First-principles data

Q: What does DFT-PBEsol give for tetragonal LiBiCr4O8 (I-4m2, no. 119) (+3.6% uniaxial strain along [100], other dimensions held) (remark: doubtful)?
A: The directional harmonic mean hole mass ⟨1/m_h*⟩⁻¹ is 1.943 m₀.

Task: estimate the revPBE+D3(BJ) result for Mg5ZnO6 (C2/m) (+1.5% biaxial strain in the (010) plane, other dimensions held) (remark: doubtful).
Answer: directional harmonic mean hole mass ⟨1/m_h*⟩⁻¹ 1.632 m₀

Task: estimate the DFT (r2SCAN) result for HfZrTiSiO8 (P2) (-2% biaxial strain in the (100) plane) (remark: doubtful).
Answer: directional harmonic mean hole mass ⟨1/m_h*⟩⁻¹ 2.561 m₀

Q: What does DFT (r2SCAN) give for tetragonal LaYAl2O6 (P4/mmm, no. 123) (remark: doubtful)?
A: The directional harmonic mean hole mass ⟨1/m_h*⟩⁻¹ is 0.867 m₀.